1. monoclinic HfO2, zirconium–vacancy complex (Zr_Hf–V_O), S = 1/2 center of charge +1 and roughly C1 symmetry, on the O site coordinated by 3 Hf at 2.08 Å on average: PBEsol on HSE06 geometries total hafnium spin population 0.38 electrons, total oxygen spin population 0.34 electrons, total zirconium spin population 0.28 electrons
2. bare Rh(111) slab, surface Rh atom (bonded to 9 Rh, and to Cl of the adsorbate; 0.1 Å above the adsorbate-free surface's top heavy atom; one of 2 alike) beside intact adsorbed SiMeCl3, adsorption density 1.01 nm⁻²: r²SCAN+rVV10 (remark: at best metastable, as a reacted form is lower) shortest Rh–Rh bond length 2.68 angstrom, upper end of the Rh–Rh bond-length range 2.71 angstrom, substrate–adsorbate bond distance d(Rh–Cl) 2.62 angstrom
3. 3C-SiC, rhodium replacing silicon, 3C polytype, charge 0, spin 1/2, about C3v symmetry, nucleus: C with 4 Si at 1.88 to 1.89 Å, 4.78 Å from the atom with the most spin, mean of 3 alike: DD-PBE0 on HSE06 geometries isotropic ¹³C hyperfine coupling constant 21.4 MHz, b(¹³C) (where A∥ = a + 2b) 1.04 MHz, local spin population from Voronoi analysis 0.013 electrons
4. alpha-Al2O3 (space group R-3c), Be on Al's site, charge +2, spin 3/2, about C3 symmetry: PBEsol on HSE06 geometries total aluminum spin population -0.03 electrons, total beryllium spin population 0.00 electrons, total oxygen spin population 3.03 electrons
5. cubic Y2O3, silicon–hydrogen complex (Si_Y–H_i), charge 0, on the Y site with 6 O at 2.28 Å, atom: Si with 1 H at 1.45 Å and 3 O at 1.68 Å, part of the defect: r²SCAN ΔSCF (remark: such values missed their lab check; the frozen core may make Si's shifts 10 to 20% too large) ΔE_B(Si 2p) relative to Si_Y (q = +1) -0.80 eV, initial-state term of ΔE_B(Si 2p) (reference: Si on the Y site, defect charge +1) -0.74 eV, final-state component of the Si 2p CLS (vs. Si_Y with q = +1) -0.06 eV
6. (101) face of low cristobalite (SiO2) bearing 4.9 F atoms per nm², etch step (*O)SiF3 + ClF3(g) → *OClF2 + SiF4(g) (ClF3 breaking the last Si-O back bond; once the site has reacted with 2 HF), 1.63 nm² surface cell: rev-vdW-DF2//r²SCAN+rVV10 (remark: not checked against measurements; a better way to the gas may need less; other bonds change too) E_des of the gaseous product 0.22 eV
7. reaction Sc(Me-amd)3* + H* → Sc(Me-amd)2* + HMe-amd* on Al/Sc-terminated Al3Sc(111) precovered with 6.9 H per nm², 2.03 nm² cell, HMe-amd: N,N'-dimethylacetamidine, Me-amd: N,N'-dimethylacetamidinate: r²SCAN+rVV10//rev-vdW-DF2 (remark: the same calculation in rev-vdW-DF2 missed its lab check on clean surfaces' barriers; the search may have missed a lower arrangement of the layer; the barrier may be too low, as DFT didn't follow the whole path; a lower path may have been missed; only an estimate, as no saddle converged) ΔE‡ from the separately adsorbed reactants 1.34 eV
8. ordered In0.25Al0.75As (space group P-43m), silicon interstitial, atomically ordered alloy: r²SCAN with HSE06 band edges (remark: a charge may not be stable; a lower state may be missing) ε(2-/0) − E_v 1.92 eV, E_c − ε(2-/0) 0.23 eV
9. bare W(110) slab, B atom (bonded to 3 F, and to 3 W of the surface) of intact adsorbed BF3, adsorption density 0.88 nm⁻²: RPBE ΔSCF on r²SCAN+rVV10 geometries (remark: its lab check passed, but had no case like this) B 1s core-level binding energy relative to E_F (calibrated against one experimental peak) 193.01 eV
10. GaN, manganese–silicon complex (Mn_Ga–Si_Ga), charge +1, spin 2, about Cs symmetry, nucleus: Mn with 4 N at 1.94 to 2.09 Å, part of the defect and with the most spin: r²SCAN on HSE06 geometries local spin population from Voronoi analysis 3.742 electrons
11. MgCp2 adsorbed on fluorinated anatase TiO2(101), with 5.2 terminal F and 5.2 bridging F per nm², adsorbed as the whole molecule, 0.86 per square nanometre: r²SCAN+rVV10 (remark: not checked against measurements; partly dissociated, with a bond stretched by over 18%; the gap nearly closes, so it's sensitive to the cell and method) electronic adsorption energy ΔE_ads, exothermic negative -1.34 eV
12. unsupported w-ZnO(0001) film (P6_3mc, 7 cation layers), 2×2 cell, with 2 × (OH⁻ added on the positive face and H⁺ added on the negative face), doped with 1 Ga for Zn and 1 N for O per 36 Å² cell, dopants in the outermost cation layer at the polarization's positive face: LDA on r²SCAN+rVV10 geometries (remark: not checked against measurements) solution energy (taking up β-Ga2O3 and NH3 and giving off wurtzite ZnO and H2O) 1.075 eV per Ga
13. Pb_Te in free-standing monolayer 2H-MoTe2: dielectric-dependent range-separated hybrid r²SCAN (remark: such values missed their lab check) ε(0/+) − E_v 0.36 eV, donor ionization energy (0/+) 1.54 eV, (+1/0) charge transition level relative to the vacuum level -5.04 eV, acceptor ionization energy (-/0) 1.25 eV, E_c − ε(-/0) 0.65 eV, (0/-1) charge transition level relative to the vacuum level -4.15 eV
14. cerium-alloyed rutile TiO2 containing 1 Ce in place of Ti per 16 formula units, stress-free, space group Cm, the ideal rutile cell's axes a ≤ b: PBEsol (remark: the same calculation in r2SCAN+rVV10 missed its lab check; the rutile cell can't hold a distortion that may lower it; functionals disagree on how polar it is; the cell is polar, so this may be a frozen ferroelectric's response; its symmetry isn't settled; undoped rutile TiO2 comes out much too soft) wavenumber of the soft transverse optical phonon polarised along a 55 1/cm, soft-mode wavenumber along b 55 1/cm, ω_soft (E ∥ c) 87 1/cm, fractional soft-mode contribution to ε_ion along a 0.27, soft-mode fraction of the ionic dielectric constant along b 0.27, Δε_soft/ε_ion along c 0.15
15. reactant complex of the gas-phase addition W((CH3)3CN)2(N(CH3)2)2 + CH3OH → W((CH3)3CNH)((CH3)3CN)(N(CH3)2)2(CH3O), multiplicity = 1: PW6B95-D3(BJ)//ωB97X-D3(BJ) (remark: not checked against measurements) enthalpy change from the free reactants at 298 K -25.8 kJ mol⁻¹
16. Br-covered Mo(211) at a coverage of 16.5 Br atoms/nm², starting from the clean surface, removal of one surface atom as MoBr2(g), 0.97 nm² surface cell: RPBE//r²SCAN+rVV10 (remark: not checked against measurements; a rebuilt layer, which a real surface needn't reach; an upper bound) lowest removal energy found among the sites, with any ligands supplied by the surface 2.95 eV
17. amorphous In-Ga mixed oxide with a molar In-to-Ga ratio of 1:1, In atom (with a share of the trapped electrons; neighbours O at 2.09, 2.14 and 2.15 Å; nearest metal Ga at 2.60 Å; 1.66 Å from the defect) at an O vacancy with one H 2.1 Å away (charge -1; as H on metal; the missing O was bonded to 3 Ga; the metals nearest to the vacant site are Ga at 1.7 Å, In at 1.7 Å, Ga at 2.7 Å, Ga at 3.3 Å and Ga at 3.4 Å): r2SCAN (remark: a learned potential made the glass; metals trap two of the electrons, and in HSE06 such forms are almost never as stable as charge +1; includes a lasting rearrangement of the glass) change in atomic-sphere s occupancy Δn_s (same atom, with the defect minus without) 0.11
18. vacant O site near the interface of the HfO2/SiO2 stack on the (110) face of Si, 1.9 Å into the amorphous SiO2 from interface 1, the upper (110) face of Si against SiO2, at a site bonded to 2 Si, Fermi level at the VBM of Si, against O2 molecules: HSE06 (remark: one site in one model; the defect moves or rebonds away from this site; not converged with the cell's size; not checked against measurements) defect formation energy E_f for q = +2 5.21 eV
19. amorphous phase of In-Ga-Zn-O with 3:1:1 cation stoichiometry, metal with a share of the trapped electrons at interstitial H (charge -1; with two electrons trapped on metals): r²SCAN ΔSCF (remark: not checked against measurements; a learned potential made the glass; most sites may ionize in a larger cell; some sites aren't minima in HSE06; some sites include a lasting rearrangement of the glass; most sites are probably less stable than at charge +1) 1σ spread of the Zn 2p core-level binding-energy shift over 8 sites where that atom is Zn 0.20 eV
20. defect-free freestanding 1H-MoS2 monolayer with one Cl atom on it, position: landing site: HSE06-D3(BJ) on r²SCAN+rVV10 geometries total magnetic moment μ_tot (spin contribution) 1 Bohr magnetons, theoretical band gap at Γ for a periodic sheet of 81 atoms 1.42 eV
21. loss of one H atom from adsorbed CH3CH2OH to the Ru(0001) surface, leaving CH3CH2O* and H*, at a CH3 precoverage of 5.9 per nm², surface cell area 1.02 nm²: RPBE//rev-vdW-DF2 (remark: it binds differently on the clean surface) change in transition-state energy from the clean surface, with both energies relative to the gas 0.31 eV
22. TiSi2 (space group Cmcm), vacancy-assisted bismuth migration, on the Si site, paired with a V_Si, axes a < c < b: r2SCAN (remark: not checked against measurements; activation energies built on it missed their lab check) migration energy in the (010) plane 1.37 eV, upper bound on the migration barrier for three-dimensional diffusion 2.97 eV, highest transition-state energy among the impurity hops, referenced to the ground-state impurity–vacancy complex 0.58 eV
23. amorphous phase of In-Ga-Zn-O with 1:1:2 cation stoichiometry, O atom (bonded to 1 Ga and 3 Zn; 3.42 Å from the defect) at interstitial H (charge +1; as a hydroxyl; nearest metals Zn at 2.4 Å, Zn at 2.6 Å, Ga at 2.6 Å, In at 2.8 Å and Ga at 2.8 Å): HSE06 on r²SCAN geometries (remark: such values missed their lab check; a learned potential made the glass) ¹⁷O quadrupole coupling C_Q (eQV_zz/h) 3.85 MHz
24. baddeleyite (ZrO2), nitrogen–titanium complex (N_O–Ti_Zr), lowest-energy structure taken separately for each charge: r2SCAN (remark: not checked against measurements) lowest principal elastic dipole moment at charge -1 and E_F = E_v (positive sign: defect expands the lattice) -9.0 eV, elastic dipole P_mid (intermediate eigenvalue, positive for outward expansion of the crystal), charge -1, E_F = VBM -3.3 eV, largest principal value of the elastic dipole tensor in charge state -1 with the Fermi level at the VBM (positive for lattice expansion) -1.4 eV